short-circuited Zr(0001)/wurtzite AlN(0001)/Zr(0001) capacitor, 8 cation planes thick, hcp Zr strained to fit the film, single domain, planes counted from the interface that the polarization points away from / r²SCAN+rVV10 (remark: not checked against measurements; an electrode reconstructed; an interface reacted) / out-of-plane polar offset Δz(cation–anion) at cation plane 1: 3.61 Å / out-of-plane polar offset Δz(cation–anion) at cation plane 2: 0.59 Å / out-of-plane polar offset Δz(cation–anion) at cation plane 3: 0.59 Å / out-of-plane polar offset Δz(cation–anion) at cation plane 4: 0.59 Å / out-of-plane polar offset Δz(cation–anion) at cation plane 5: 0.59 Å / out-of-plane polar offset Δz(cation–anion) at cation plane 6: 0.59 Å
zinc-blende BP, As(P) defect, neutral, 1e20 defects/cm³ / HSE06 (partly with r²SCAN force constants) + T-matrix and Boltzmann transport (remark: the same calculation in r2SCAN missed its lab check) / average mass-only phonon-defect scattering rate at 1.5 THz: 0.073 ns⁻¹ / average mass-only phonon-defect scattering rate at 2 THz: 0.25 ns⁻¹ / average mass-only phonon-defect scattering rate at 3 THz: 1.7 ns⁻¹ / average mass-only phonon-defect scattering rate at 4 THz: 8.4 ns⁻¹ / average mass-only phonon-defect scattering rate at 6 THz: 170 ns⁻¹ / average mass-only phonon-defect scattering rate at 8 THz: 85 ns⁻¹
rutile TiO2 (No. 136), Cl(i) defect / r²SCAN with HSE06 band edges (remark: a lower state may be missing; the guest may have taken a host atom's site; the host's gap is unsure; the carriers probably lie mostly on the host's atoms) / (1+/1-) level relative to the valence band maximum: 1.71 eV / (1+/1-) level's depth below the conduction band minimum: 1.67 eV
bare Pt(111), reaction Ru(tmm)(CO)3 → C7H5O3Ru* + H* (by C-H scission; Ru(tmm)(CO)3 = tricarbonyl(trimethylenemethane)ruthenium) at a full inhibitor layer of trimethoxy(propyl)silane (bound by Si(nPr)(OMe)3 → SiC6H15O3* + ½ H2; 1.8 per nm²), 1.67 nm² cell / optB88-vdW//r²SCAN+rVV10 (remark: not checked against measurements; an unconfirmed saddle) / ETS relative to the separated reactants: 0.96 eV / activation energy Ea referenced to the adsorbed state: 1.67 eV / ETS(inhibited) − ETS(uninhibited), each at its best site: 3.17 eV
monoclinic InGaZnO4 (indium gallium zinc oxide) (No. 10), Al(Ga)–V(Ga), Ga and Zn ordered in rows, charge -3, atom: O with 1 Al at 1.73 Å and 2 Zn at 1.88 to 2.01 Å, 1.7 Å from the defect / PBEsol ΔSCF on r²SCAN geometries (remark: such values missed their lab check) / O 1s binding energy shift with respect to the corresponding site in the pristine bulk: -2.14 eV / O 1s core-level binding energy shift relative to the average over O sites in the perfect crystal: -1.87 eV
amorphous SiO2 with 4.1×10¹⁴ OH/cm², reaction O-H* + MoCl5 → O-MoCl4* + HCl at a full inhibitor layer of butyltrihydroxysilane (bound by Si(nBu)(OH)3 + H* → SiC4H11O2* + H2O; 2.8 per nm²), less one molecule per cell,, 1.45 nm² cell / rev-vdW-DF2//r²SCAN+rVV10 (remark: not checked against measurements; one patch of a glass that a learned potential made; the slab has a lower form) / ETS relative to the separated reactants: 0.02 eV / activation energy Ea referenced to the adsorbed state: 1.23 eV / ETS(inhibited) − ETS(uninhibited), each at its best site: 0.33 eV / final-state energy with products adsorbed, relative to reactants at infinite separation: -0.21 eV / reaction energy between isolated reactants and isolated products: 0.19 eV
4H-SiC(0001) surface with each topmost Si atom capped by one H atom, surface Si atom (bonded to 3 C, and to O of the adsorbate; level with the adsorbate-free surface's top heavy atom) beside reacted H2O2 (split into OH (with H from the slab, on Si) and H2O (with no bond to the surface)), coverage 1.02 per nm² / HSE06 ΔSCF on r²SCAN+rVV10 geometries (remark: other products may be lower) / Si 2p3/2 core-level binding energy (CLBE, from the surface's pre-adsorption vacuum level, aligned to one measured peak): 105.91 eV / Si 2p3/2 core-level shift with respect to the substrate line: 0.27 eV
m-ZrO2 (010) slab in vacuum (P21/c, 6 cation layers), bare / r²SCAN+rVV10 (remark: not checked against measurements) / surface stress component parallel to the 5.13 Å lattice vector (positive = tensile): 0.86 N/m / surface stress component perpendicular to the 5.13 Å axis (positive in tension): 4.61 N/m / magnitude of the surface stress fxy (x along the 5.13 Å cell edge): 0.49 N/m